DFT results

| Compound | System | Method | Remark | Result |
|---|---|---|---|---|
| anatase TiO2 with 2 Y for Ti and 1 Mo for Ti in 8 formula units | lowest arrangement found, stress-free, space group P1 | r2SCAN+rVV10 | not checked against measurements; the anatase cell is partly reconstructed | VBM O fraction 0.95; Mo-projected weight of the conduction band edge 0.63; O-projected weight of the conduction band edge 0.17; Ti-projected weight of the conduction band edge 0.10; Y-projected weight of the conduction band edge 0.10 |
| titanium-deficient F-doped rutile TiO2 (4 O-site F and 1 Ti vacancy in 16 f.u.) | space group P1, fully optimized lattice, most stable atomic arrangement found | r2SCAN+rVV10 | not checked against measurements | VBM O fraction 0.95; Ti-projected weight of the conduction band edge 0.95; O-projected weight of the conduction band edge 0.05 |
| perovskite SrTiO3 with 1 Sn for Ti in 8 formula units | stress-free, space group R3 | r2SCAN+rVV10 | not checked against measurements | VBM O fraction 0.98; Ti-projected weight of the conduction band edge 0.93 |
| oxygen-deficient Sc-doped rutile TiO2 (2 Ti-site Sc and 1 O vacancy in 12 f.u.) | lowest-energy ordering sampled, stress-free Pm structure | r2SCAN+rVV10 | not checked against measurements; the rutile cell can't hold a distortion that may lower it | VBM O fraction 0.98; Ti-projected weight of the conduction band edge 0.89; O-projected weight of the conduction band edge 0.09 |
| rutile TiO2 with 1 Sr for Ti and 1 O vacancy in 8 formula units | lowest arrangement found, stress-free, space group Cm | r2SCAN+rVV10 | not checked against measurements | VBM O fraction 0.98; Ti-projected weight of the conduction band edge 0.92; O-projected weight of the conduction band edge 0.08 |
| Ruddlesden-Popper-type Sr2TiO4 with 1 K and 1 Ta substituting for Sr and Ti, respectively, per 4 formula units | energetically preferred among the configurations studied, mechanically free, space group No. 25 (Pmm2) | r2SCAN+rVV10 | not checked against measurements | VBM O fraction 0.97; Ti-projected weight of the conduction band edge 0.62; Ta-projected weight of the conduction band edge 0.32 |
| rock-salt MgO | (111) film clamped to the lattice of NbN, space group R-3m | r2SCAN+rVV10 | not checked against measurements | VBM O fraction 0.99; Mg-projected weight of the conduction band edge 0.50; O-projected weight of the conduction band edge 0.50 |
| perovskite-phase BaTiO3 with Ca occupying 5 of the Ba sites in 8 formula units | one quasi-random cell, stress-free, space group Pmm2 | r2SCAN+rVV10 | not checked against measurements | VBM O fraction 0.99; Ti-projected weight of the conduction band edge 0.95 |
| Mg/La co-doped CaTiO3 perovskite (1 Mg replacing Ti and 2 La replacing Ca per 8 f.u.) | space group P1, fully optimized lattice, most stable atomic arrangement found | r2SCAN+rVV10 | not checked against measurements | VBM O fraction 0.94; Ti-projected weight of the conduction band edge 0.94 |
| perovskite-phase SrTiO3 with Zr occupying 1 of the Ti sites in 4 formula units | P1 phase, (001) film, biaxial strain of +2% | r2SCAN+rVV10 | not checked against measurements; for one orientation of the dopants | VBM O fraction 0.97; Ti-projected weight of the conduction band edge 0.83; Zr-projected weight of the conduction band edge 0.08; O-projected weight of the conduction band edge 0.06 |
| perovskite BaTiO3 with 1 Ti vacancy and 2 O vacancies in 8 formula units | lowest arrangement found, stress-free, space group Cm | r2SCAN+rVV10 | not checked against measurements | VBM O fraction 0.91; VBM Ti fraction 0.08; Ti-projected weight of the conduction band edge 0.95 |
| anatase cell of 8 TiO2 units with aluminum replacing 2 of the titanium atoms and 2 Li in the interstices | stress-free P-4m2 cell, most stable atomic arrangement found | r2SCAN+rVV10 | not checked against measurements | VBM O fraction 0.98; Ti-projected weight of the conduction band edge 0.98 |
| rutile-structured TiO2 with Ti-site Ge substitution (1 in 8 f.u.) | epitaxial (001) film, +2% in-plane biaxial strain, P-1 symmetry | r2SCAN+rVV10 | not checked against measurements | VBM O fraction 0.96; Ti-projected weight of the conduction band edge 0.91; O-projected weight of the conduction band edge 0.07 |
| anatase TiO2 | (001) film clamped to the lattice of CaRuO3, space group I41/amd | r2SCAN+rVV10 | not checked against measurements | VBM O fraction 0.97; Ti-projected weight of the conduction band edge 0.98 |
| perovskite LaScO3 | (111) film at +2% biaxial strain, space group P21/c | r2SCAN+rVV10 | not checked against measurements | VBM O fraction 0.95; Sc-projected weight of the conduction band edge 0.58; La-projected weight of the conduction band edge 0.38 |
| TiO2 (rutile) | coherent (111) epitaxy on MoO2, no misfit relaxation, film symmetry C2/c | r2SCAN+rVV10 | not checked against measurements | VBM O fraction 0.96; Ti-projected weight of the conduction band edge 0.95; O-projected weight of the conduction band edge 0.05 |